Calculations on TaNbPd (P4/mbm) ((1+1) SL) with HSE06 yield a DOS within ~0.4 eV of EF of 0.686 states/eV per atom.
With PBEsol, we obtain for InBAl4P2Sb4 (Pmm2) ((2+2) SL) a DOS within ~0.4 eV of EF of 0.102 states/eV per atom.